V$_{6}$MoMn (P4/mmm) | PET-OMat-S (machine-learned potential) | atomic volume: 13.3 Å3/atom